{"formula": "hydroxylated monoclinic HfO2(-111) with 2.3 terminal and 2.3 bridging OH/nm²", "case": "reaction OH* + MeSO3H → O3SMe* + H2O (surface group's replacement), 1.31 nm² cell", "xc": "RPBE//r2SCAN+rVV10", "remark": "not checked against measurements; no saddle was found; the barrier from the intact adsorbed state is unknown", "overall energy barrier including desorption (largest rise from any state to a later one) [eV]": 0.58}
{"formula": "non-crystalline HfO2 on top of a single MoS2 monolayer", "case": "Hf atom (bonded to 5 O at 1.93 to 2.13 Å; 2.6 Å from the defect's centre; 2.2 Å into the amorphous HfO2 from the interface) at an O vacancy (charge +2; 2.1 Å into the amorphous HfO2 from the interface) in a stack", "xc": "PBEsol ΔSCF on HSE06+D3(BJ) geometries", "remark": "atoms' shifts narrowly missed their lab check; one small model of the interface; the frozen core made Hf's shifts 21% too large in test molecules", "ΔBE (Hf 4f, same atom, with defect minus without) [eV]": 0.43, "initial-state term of ΔE_B(Hf 4f) relative to the same atom in the defect-free model [eV]": 0.34, "contribution of final-state screening to the hafnium 4f XPS shift compared with the same atom without the defect [eV]": 0.09}
{"formula": "alpha-quartz SiO2", "case": "complex of a fluorine substitutional on oxygen and a missing oxygen atom (F_O–v_O), charge 0, spin 1/2, about C1 symmetry", "xc": "PBEsol on HSE06 geometries", "net spin magnetization summed over all F sites [electrons]": 0.01, "net spin magnetization summed over all O sites [electrons]": 0.28, "net spin magnetization summed over all Si sites [electrons]": 0.70}
{"formula": "ZrO2(100) thin-film capacitor (tetragonal P42/nmc polymorph) with Si-terminated CoSi2(001) electrodes at zero bias (short circuit)", "case": "8 cation planes thick, clamped to the polar phase's lattice, pseudocubic indices, fourfold axis in the plane along the polar phase's long axis, fluorite-type CoSi2 strained to fit the film, abrupt single-domain model", "xc": "TASK on r2SCAN+rVV10 geometries", "remark": "the same calculation in HSE06 missed its lab check; the film's middle turned polar", "interfacial E_C − E_F (top and bottom average) [eV]": 1.91, "hole barrier height averaged over both interfaces [eV]": 3.19}